Relaxed structures from a DFT study of Ge on C's site next to O on C's site in C (Fd-3m)

They can include metastable forms, forms that only their symmetry keeps from distorting, and reference structures, such as a clean host or a free molecule. Many lattices were held, and may come from another functional. Learned potentials proposed many of the starting structures, and made any amorphous part.

A supercell with the defect (214 C, 1 Ge and 1 O atoms, charge +1, net moment 1 μB), relaxed in HSE06:
216
Lattice="0 0 10.6793 0 -10.6793 0 10.6793 0 0" pbc="T T T"
C 4.01 -10.23 0.446
C 7.572 -10.237 0.434
C 2.26 -8.419 0.449
C 5.783 -8.448 0.445
C 4.012 -6.666 0.446
C 2.228 -4.889 0.445
C 5.773 -4.902 0.446
C 9.341 -4.894 0.449
C 7.526 -3.154 0.446
C 0.438 -3.118 0.438
C 4.003 -3.114 0.443
C 2.229 -1.327 0.439
C 5.782 -1.337 0.444
C 9.353 -8.396 0.483
C 0.454 -6.654 0.454
C 7.56 -6.662 0.452
C 0.563 -10.088 0.563
C 9.179 -1.457 0.555
C 3.129 -9.334 1.341
C 6.677 -9.335 1.332
C 4.897 -7.56 1.339
C 1.344 -7.545 1.344
C 3.117 -5.779 1.337
C 6.668 -5.782 1.34
C 10.235 -5.774 1.342
C 1.334 -4 1.334
C 4.889 -4.005 1.335
C 8.443 -4.017 1.341
C 3.113 -2.221 1.332
C 6.658 -2.232 1.339
C 4.895 -0.443 1.333
C 10.25 -9.291 1.384
C 8.452 -7.535 1.358
C 10.212 -2.253 1.361
C 8.407 -0.457 1.377
C 1.369 -0.42 1.368
C 5.785 -10.233 2.225
C 9.343 -10.23 2.237
C 4.012 -8.449 2.23
C 7.566 -8.448 2.231
C 2.23 -6.664 2.23
C 5.784 -6.674 2.228
C 9.345 -6.659 2.24
C 0.445 -4.889 2.228
C 4.003 -4.892 2.225
C 7.558 -4.899 2.231
C 2.222 -3.109 2.222
C 5.775 -3.118 2.227
C 9.337 -3.136 2.246
C 0.439 -1.327 2.228
C 4.005 -1.333 2.225
C 2.25 -10.227 2.25
C 0.449 -8.419 2.259
C 7.529 -1.334 2.253
C 1.341 -9.335 3.129
C 4.898 -9.341 3.117
C 8.452 -9.341 3.121
C 3.118 -7.56 3.118
C 6.673 -7.564 3.119
C 10.237 -7.546 3.134
C 1.337 -5.779 3.117
C 4.893 -5.784 3.116
C 8.451 -5.783 3.122
C 3.112 -4.002 3.112
C 6.669 -4.007 3.115
C 10.23 -4.012 3.124
C 1.332 -2.221 3.113
C 4.889 -2.226 3.114
C 8.445 -2.228 3.123
C 3.126 -0.44 3.125
C 6.658 -0.446 3.128
C 10.232 -0.441 3.121
C 0.446 -10.23 4.01
C 4.009 -10.233 4.009
C 7.56 -10.235 4.009
C 5.786 -8.454 4.008
C 9.344 -8.451 4.012
C 2.23 -8.449 4.011
C 0.446 -6.666 4.012
C 4.006 -6.673 4.006
C 7.563 -6.677 4.008
C 2.226 -4.892 4.003
C 5.782 -4.897 4.004
C 9.342 -4.9 4.007
C 0.444 -3.114 4.003
C 4.001 -3.115 4.001
C 7.557 -3.12 4.004
C 2.225 -1.333 4.004
C 5.774 -1.336 4.007
C 9.34 -1.336 4.006
C 3.117 -9.341 4.898
C 6.674 -9.346 4.898
C 10.234 -9.343 4.898
C 1.339 -7.56 4.896
C 4.896 -7.565 4.895
C 8.454 -7.567 4.899
C 3.116 -5.784 4.893
C 6.672 -5.789 4.894
C 10.235 -5.784 4.892
C 1.335 -4.005 4.888
C 4.891 -4.007 4.891
C 8.45 -4.015 4.886
C 3.114 -2.226 4.888
C 6.666 -2.231 4.889
C 10.231 -2.228 4.89
C 1.334 -0.443 4.895
C 4.891 -0.446 4.891
C 8.45 -0.448 4.894
C 2.225 -10.233 5.785
C 5.777 -10.238 5.777
C 9.343 -10.237 5.785
C 4.008 -8.454 5.786
C 7.566 -8.459 5.791
C 0.445 -8.448 5.783
C 2.228 -6.674 5.784
C 5.785 -6.678 5.784
C 9.344 -6.669 5.779
C 0.446 -4.902 5.773
C 4.005 -4.897 5.782
C 7.56 -4.901 5.78
C 2.227 -3.118 5.774
C 5.78 -3.12 5.78
C 9.341 -3.136 5.764
C 0.444 -1.337 5.782
C 4.007 -1.336 5.773
C 7.557 -1.346 5.772
C 8.446 -2.263 6.64
C 8.46 -9.355 6.682
C 1.332 -9.335 6.677
C 4.898 -9.346 6.674
C 3.119 -7.564 6.673
C 6.676 -7.568 6.676
C 10.239 -7.545 6.661
C 1.34 -5.782 6.668
C 4.894 -5.789 6.672
C 8.452 -5.786 6.67
C 3.115 -4.007 6.668
C 6.668 -4.016 6.667
C 10.235 -4.026 6.651
C 1.339 -2.232 6.658
C 4.889 -2.231 6.666
C 6.654 -0.453 6.654
C 3.129 -0.446 6.657
C 10.221 -0.45 6.674
C 9.347 -8.417 7.546
C 0.447 -3.154 7.526
C 9.335 -1.384 7.53
C 2.253 -1.334 7.529
C 7.556 -10.264 7.556
C 0.435 -10.237 7.572
C 4.009 -10.235 7.56
C 5.791 -8.459 7.565
C 2.231 -8.448 7.566
C 0.452 -6.662 7.56
C 4.009 -6.677 7.563
C 7.561 -6.669 7.561
C 2.231 -4.899 7.558
C 5.78 -4.901 7.56
C 9.343 -4.9 7.556
C 4.004 -3.121 7.557
C 7.554 -3.135 7.554
C 5.772 -1.346 7.557
C 8.299 -0.652 8.299
C 10.283 -9.211 8.425
C 1.341 -4.017 8.443
C 4.886 -4.015 8.45
C 8.448 -4.017 8.448
C 6.64 -2.263 8.446
C 10.245 -2.287 8.394
C 3.123 -2.228 8.444
C 1.377 -0.457 8.407
C 4.894 -0.448 8.45
C 6.682 -9.355 8.46
C 3.122 -9.341 8.452
C 4.899 -7.567 8.453
C 1.358 -7.535 8.452
C 8.454 -7.542 8.454
C 3.122 -5.783 8.451
C 6.67 -5.786 8.452
C 10.237 -5.778 8.45
C 0.555 -1.457 9.178
C 2.237 -10.23 9.343
C 5.786 -10.237 9.343
C 4.012 -8.451 9.344
C 7.547 -8.417 9.347
C 2.24 -6.659 9.345
C 5.779 -6.669 9.344
C 9.346 -6.657 9.346
C 0.449 -4.894 9.341
C 4.007 -4.9 9.342
C 7.556 -4.9 9.343
C 2.246 -3.136 9.337
C 5.764 -3.136 9.341
C 9.339 -3.135 9.339
C 7.53 -1.384 9.334
C 4.007 -1.336 9.34
O 9.354 -9.864 9.353
C 0.483 -8.396 9.353
C 4.898 -9.343 10.234
C 3.135 -7.546 10.237
C 6.661 -7.545 10.239
C 10.244 -7.527 10.244
C 1.342 -5.774 10.235
C 4.892 -5.784 10.235
C 8.451 -5.778 10.237
C 3.124 -4.012 10.23
C 6.651 -4.026 10.235
C 10.232 -4.011 10.231
C 1.361 -2.253 10.212
C 8.394 -2.286 10.244
C 4.891 -2.228 10.231
C 6.674 -0.45 10.221
Ge 10.225 -0.456 10.224
C 3.121 -0.441 10.232
C 1.384 -9.29 10.25
C 8.425 -9.211 10.283
